Computed values

scalar-relativistic PBE0 run on isolated K⁰–Se⁰ atom pair, lowest-energy state found, zero impact parameter, as a function of c.m. collision energy (remark: not checked against measurements) finished: minimum interatomic separation R_min in a collision at 1 eV = 2.001 Å, minimum interatomic separation R_min in a collision at 3 eV = 1.872 Å, minimum interatomic separation R_min in a collision at 10 eV = 1.624 Å, minimum interatomic separation R_min in a collision at 30 eV = 1.336 Å, minimum interatomic separation R_min in a collision at 100 eV = 1.043 Å, minimum interatomic separation R_min in a collision at 300 eV = 0.774 Å
harmonic transition-state theory on r2SCAN+rVV10//rev-vdW-DF2 run on the reaction SiClN(CH3)2* → N(CH3)2* + SiCl* on Si-terminated tetragonal WSi2(112) (remark: the same calculation in rev-vdW-DF2 missed its lab check on barriers) finished: log10 of the forward rate constant in s⁻¹ at 200 °C = 12.0, log10 of the forward rate constant in s⁻¹ at 300 °C = 12.2, log10 of the forward rate constant in s⁻¹ at 400 °C = 12.3, log10 of the site-normalized backward rate constant in s⁻¹ at unit coverages, 300 °C = 10.5
r2SCAN meta-GGA run on polar orthorhombic (Pca21) ZrO2 with Ge on 6.25% of the cation sites, (111) thin film, in-plane biaxial strain +1%, one Zr30Ge2O64 quasirandom supercell, homogeneous ferroelectric switching along the polar/spacer layer-exchange path (remark: the same calculation in r2SCAN+rVV10 missed its lab check; real films switch at far lower fields) finished: ideal coercive field from the steepest point of the switching energy profile, forward = 5.4 MV/cm, intrinsic Ec from the steepest slope of the path (backward) = 5.4 MV/cm
DD-PBE0 on HSE06 geometries run on 4H-SiC, Si_C–Vac_C pair, polytype: 4H, charge: -1, electron spin: 1/2, sites: quasi-cubic C + quasi-cubic C, symmetry: ~C1 finished: total spin population on the C atoms = 0.28 electrons, total spin population on the Si atoms = 0.71 electrons
r2SCAN+rVV10 on rev-vdW-DF2 geometries run on bare Ta(110), ordered monolayer of the phosphonic acid C4H11O3P (R-PO(OH)2 → RPO3H* + ½ H2, R = butyl) (remark: not checked against measurements; a small difference, which magnifies errors; at one density or more, a proton has passed between the heads, so the equation gives their average form) finished: grafting energy per additional molecule between grafting densities of 4.35 and 5.21 nm⁻² (negative = favourable) = -2.3 eV
r2SCAN meta-GGA run on Pd2B (space group Pnnm) (remark: not checked against measurements) finished: electron-phonon coupling strength λ = 0.328, transport electron-phonon coupling constant λtr along a = 0.337, b-axis transport EPC constant = 0.356, c-axis transport electron–phonon coupling constant = 0.374, Allen-Dynes logarithmic average phonon frequency = 13.9 meV
PBEsol on r2SCAN+rVV10 geometries run on a free-standing (001) film of 6 cation layers cut from polar orthorhombic (Pca21) ZrO2, polar axis c, with 2 H2O taken up on each face per 27 Å² cell, faces named by its polarization as cut (remark: the same calculation in r2SCAN+rVV10 missed its lab check; the film left that phase as it relaxed, and what it became depends on the search; rough, as the bare film leaves this phase) finished: energy of adsorption on the initially bare film, per H2O (negative when energetically favoured) = -1.516 eV
ωB97X-D3(BJ) run on transition state for the gas-phase silylation reaction Al(CH3)3 + SiHCl3 → Al(SiCl3)(CH3)2 + CH4, on the singlet surface finished: forming H–C bond length = 1.52 Å, Mayer bond order between the bond-forming H and C atoms = 0.31
transition-state theory on optB88-vdW//r2SCAN+rVV10 run on W (110), bare, reaction [C4H10N]* + MoCl5 → Cl* + [C4H10N]MoCl4* at a full inhibitor layer of butylamine (bound by BuNH2 → C4H10N* + ½ H2; 6.1 per nm²), less one molecule per cell,, 1.48 nm² periodic slab, gas held at 10 Pa (remark: not checked against measurements; from a constrained structure, not a true saddle; the adsorbed precursor is ionized, so this holds only at about one per cell; the rate leaves out the wait in a deeper state, so may be far too fast; the top may be a constrained point on the way into the layer; with estimated vibrations) finished: log10 of the net turnover frequency in s⁻¹ at 250 °C, neglecting competing reactions = 3.4, log10 of the net turnover frequency in s⁻¹ at 400 °C, neglecting competing reactions = 3.9, log10 of the net turnover frequency in s⁻¹ at 550 °C, neglecting competing reactions = 1.6
r2SCAN with HSE06 band edges run on YAl3N4 (space group Cm), Ni_Y defect, ordered alloy (remark: less sure for a partly filled d or f shell; a charge may not be stable; the carriers may be the host's own; the host's gap may be too narrow; this method missed its lab check) finished: (3+/2+) thermodynamic transition level above the valence band edge = 0.21 eV, (3+/2+) thermodynamic transition level below the conduction band edge = 3.50 eV, (2+/+) thermodynamic transition level above the valence band edge = 0.26 eV, (2+/+) thermodynamic transition level below the conduction band edge = 3.45 eV
r2SCAN + Boltzmann transport with a constant mean free path run on ScAg4 (space group I4/m), after r2SCAN structural relaxation (remark: this method missed its lab check; a component's sign depends on the scattering that is assumed) finished: ordinary RH (B ∥ a, B → 0, 295 K) = 3.35 ×10⁻¹⁰ m³/C, 295 K low-field ordinary Hall coefficient (B along c, electrons negative, holes positive) = 1.28 ×10⁻¹⁰ m³/C, ordinary Hall effect (OHE) coefficient averaged over orientations at 295 K (weak field, negative for electrons) = 2.66 ×10⁻¹⁰ m³/C
r2SCAN meta-GGA run on wurtzite GaN, Si_Ga–H_i pair, charge 0, Cs symmetry, local vibrational mode: the 5th highest of 11 (remark: may lie within the host's longitudinal optical band) finished: ω_harm = 760 cm^-1, wavenumber ν̃ in the harmonic approximation (Si-30 replacing Si-28 on the defect's Si site) = 755 cm^-1, harmonic LVM frequency for ¹⁵N instead of ¹⁴N at one nitrogen located 1.82 Å from the defect silicon = 756 cm^-1
B2GP-PLYP-D3(BJ)//ωB97X-D3(BJ) run on reaction Ag(OH)(g) + e⁻ → Ag⁻(g) + OH(g) (remark: not checked against measurements) finished: thermodynamic energy threshold E_thr at 0 K = 1.16 eV
rev-vdW-DF2 run on CH3N on Mo/N-terminated β-Mo2N(001) (remark: this method missed its lab check) finished: formation energy E_f with respect to gaseous CH4, NH3 and H2 = 0.05 eV
r2SCAN ΔSCF on r2SCAN+rVV10 geometries run on amorphous Al2O3 with a surface OH density of 7.2 nm⁻², C atom (in a molecule with no bond to the surface; bonded to 2 C and S) of intact adsorbed PhSH, at a coverage of 0.90/nm² (remark: its lab check passed, but had no case like this; one small patch, and a learned potential made the glass; the surface is metastable, as it has a lower form) finished: EB(C 1s) (adsorbate-free surface E_vac = 0, calibrated to one experimental line) = 291.01 eV
ωB97M-V/SMD//B3LYP-D4 run on aqueous-phase reaction in which H2O2 oxidizes the Si-H bond of a Si(GeH3)3-H cluster used to model SiGe, stepwise oxidation mechanism, 3 additional explicit waters, etchant concentration 1 mol/L (remark: this method missed its lab check; in ωB97M-V/SMD it lies below a neighboring minimum, so is no barrier from that side) finished: relative Gibbs free energy of TS1 (Si-O bond forming and 2 H transfers, 25 °C, separated reactants set to zero) = 102.7 kJ/mol
DFT-LDA run on monoclinic Hf0.5Zr0.5O2 (P21/c) with uncompensated O vacancies on 1.56% of O sites, polar-phase (001) in-plane lattice, ε∥ = 0%, this phase in its lowest-energy epitaxial orientation, single quasirandom Hf16Zr16O63 supercell (remark: not checked against measurements) finished: average clamped static dielectric constant = 18.5, static permittivity normal to the film at fixed strain, with its long axis along the film's normal and its twofold axis in the film's plane = 15.2, average high-frequency dielectric constant ε∞ = 5.38, minimum principal static dielectric constant (clamped, constant strain) = 14.9, intermediate principal component of the static permittivity tensor (clamped) = 19.6, largest principal static dielectric constant at fixed strain = 21.0
r2SCAN + Boltzmann transport with a constant relaxation time run on D03 Ni3Sb, after r2SCAN structural relaxation (remark: this method missed its lab check on Hall coefficients for a constant mean free path; the lattice has imaginary phonons at 295 K in one or more functionals) finished: weak-field ordinary Hall coefficient at 295 K = 0.238 ×10⁻¹⁰ m³/C
PBEsol + a Boltzmann size-effect model run on fluorite-type NiSi2, orientation-averaged, single crystal, diffuse surface scattering (p = 0) (remark: not checked against measurements; its bulk resistivity comes from a calculation that missed its lab check) finished: resistivity of a 5 nm wide square wire at 295 K = 37.5 micro-ohm cm, resistivity of a 10 nm wide square wire at 295 K = 24.2 micro-ohm cm, resistivity of a 20 nm wide square wire at 295 K = 17.4 micro-ohm cm, resistivity of a 50 nm wide square wire at 295 K = 13.3 micro-ohm cm
rev-vdW-DF2//r2SCAN+rVV10 run on OH-terminated amorphous SiO2 (4.1 OH nm⁻²), reaction O-H* + Hf(NMe2)4 → O-Hf(NMe2)3* + HNMe2 (Hf(NMe2)4 = tetrakis(dimethylamido)hafnium) at a full inhibitor layer of bis(dimethylamino)dimethylsilane (bound by SiMe2(NMe2)2 + H* → SiC4H12N* + C2H7N; 2.1 per nm²), less one molecule per cell,, lateral cell area: 1.45 nm² (remark: not checked against measurements; from a constrained structure, not a true saddle; one patch of a glass that a learned potential made; the reference layer relaxed to a lower form; the slab has a lower form) finished: ΔETS (vs. separated reactants) = -0.44 eV, activation barrier relative to the adsorbed state = 0.23 eV
LAK on r2SCAN geometries run on amorphous In2O3, O atom (bonded to 3 In; 3.03 Å from the defect) (the lower in coupling of 2 such) at an O vacancy (charge 0; the missing O was bonded to 4 In; nearest metals In at 1.6 Å, In at 1.8 Å, In at 2.2 Å, In at 2.5 Å and In at 3.6 Å) (remark: such values missed their lab check; a learned potential made the glass) finished: C_Q(¹⁷O) = 3.32 MHz
HSE06 (relaxed in HSE06) run on interstitial F in amorphous In-Ga-Zn oxide (In:Ga:Zn = 2:1:1), Fermi level at the conduction band minimum, against ½F2 (remark: a learned potential made the glass; not checked against measurements) finished: standard deviation of the defect formation energy across sites (q = -1) = 0.18 eV
rev-vdW-DF2 run on bare TiN(100), ordered monolayer of the amine C18H39N (R-NH2 → RNH2*, R = octadecyl), 4.48 molecules per nm², 2 per cell (remark: not checked against measurements) finished: monolayer formation energy per molecule from the uncoated substrate and the vapor (negative values favorable) = -2.30 eV, reaction energy per unit area relative to the uncoated surface and gas-phase molecules (negative = favorable) = -10.3 eV/nm², φ (uncoated substrate) = 3.19 eV
PBE0-D3(BJ)//ωB97X-D3(BJ) run on the gas-phase dissociative ionization e⁻ + Zn(acac)2 → Zn(acac) + acac⁺ (rearranged) + 2 e⁻, acac: acetylacetonato (remark: not checked against measurements) finished: thermodynamic energy threshold E_thr at 0 K = 12.56 eV